Q: What does r2SCAN+rVV10 give for the reaction Ga-O + HF → Ga-F + H-O of one molecule with one Ga-O bond in non-crystalline InGaZnO₄ (at one 1.91 Å bond picked for a low transition state, with the attacked Ga bonded to 5 O, and the leaving O to 2 Ga and 1 In at angles of 104° and 105° to the bond, in the product) (remark: a learned potential made the glass; other bonds change too; the molecule falls apart with no barrier)?
A: The net Bader charge of the gallium atom under attack is 1.94 e, the leaving O Bader charge is -1.32 e, the Bader charge of the fluorine from the molecule is -0.80 e and the net Bader charge on the transferring H is 0.68 e.

Q: What does r2SCAN+rVV10 give for the reaction O-H* + SiMe2(NMe2)2 → O-SiMe(NMe2)2* + CH4 (first ligand exchange) on OH-terminated α-cristobalite SiO₂(101), 4.9 single SiOH/nm² (1.63 nm² cell) (remark: not checked against measurements)?
A: The adsorption energy prior to reaction, negative for binding is -0.98 eV, the overall reaction energy, from separated reactants to separated products is -1.97 eV, the reaction energy from separated reactants to separated products, best site found is -2.10 eV, the E(adsorbed products) − E(separated reactants), before desorption is -2.14 eV and the E_des of the gaseous product is 0.18 eV.